Formula	Space group	Method	Result
In2TeSe	R3m	r²SCAN, averaged at 300 K	direction-averaged hole mass 0.34 mₑ
beta-HfNI	-	a calculation of effective masses (r²SCAN on HSE06+D3's structure, without spin-orbit coupling)	direction-averaged hole mass 0.63 mₑ; DOS effective mass of electrons mde 3.01 mₑ; lightest principal electron mass 0.63 mₑ; m*e along the heaviest axis 17.29 mₑ; vertical energy gap from the conduction band edge to the next band up 1.38 eV; DOS effective mass md* for holes 1.41 mₑ
Li2CaGeO4	I-42m, tetragonal	a calculation of effective masses (r²SCAN on HSE06's structure, without spin-orbit coupling)	direction-averaged hole mass 3.14 mₑ; DOS effective mass of electrons mde 0.49 mₑ; lightest principal electron mass 0.41 mₑ; m*e along the heaviest axis 0.54 mₑ; vertical energy gap from the conduction band edge to the next band up 2.05 eV; DOS effective mass md* for holes 3.55 mₑ
Ca2MgSi2O7	P-421m, tetragonal	r²SCAN, averaged at 300 K	direction-averaged hole mass 4.19 mₑ
thallium bismuth telluride TlBiTe2	R-3m, rhombohedral	r²SCAN, averaged at 300 K	direction-averaged hole mass 0.18 mₑ
CuGa3As2Se2	P-4m2, tetragonal	a calculation of effective masses (r²SCAN on HSE06's structure, without spin-orbit coupling)	direction-averaged hole mass 0.63 mₑ; DOS effective mass of electrons mde 0.05 mₑ; lightest principal electron mass 0.05 mₑ; m*e along the heaviest axis 0.07 mₑ; vertical energy gap from the conduction band edge to the next band up 1.16 eV; DOS effective mass md* for holes 1.44 mₑ
LaHgI3Br2	Pm, monoclinic	r²SCAN+rVV10, averaged at 300 K	direction-averaged hole mass 1.64 mₑ
silver cadmium scandium iodide AgCdScI6	P1, triclinic	r²SCAN+rVV10, averaged at 300 K	direction-averaged hole mass 1.28 mₑ
MnBr2	I-42d	r²SCAN+U, averaged at 300 K	direction-averaged hole mass 4.49 mₑ
cesium tin chloride CsSnCl3	R-3c, rhombohedral	r²SCAN+rVV10, averaged at 300 K	direction-averaged hole mass 0.13 mₑ
RbPb2Ta3O10	Amm2	r²SCAN, averaged at 300 K	direction-averaged hole mass 0.87 mₑ
LiGaSeS	Cc	a calculation of effective masses (r²SCAN on HSE06's structure, without spin-orbit coupling)	direction-averaged hole mass 0.88 mₑ; DOS effective mass of electrons mde 0.33 mₑ; lightest principal electron mass 0.33 mₑ; m*e along the heaviest axis 0.37 mₑ; vertical energy gap from the conduction band edge to the next band up 0.54 eV; DOS effective mass md* for holes 1.06 mₑ
BP	R3m	r²SCAN, averaged at 300 K	direction-averaged hole mass 0.417 mₑ
SnAsI	Pnma, orthorhombic	r²SCAN, averaged at 300 K	direction-averaged hole mass 0.77 mₑ
BaPb2S3	I4/mmm	r²SCAN+rVV10, averaged at 300 K	direction-averaged hole mass 0.29 mₑ
lithium iodide LiI3	P42/m, tetragonal	r²SCAN, averaged at 300 K	direction-averaged hole mass 1.78 mₑ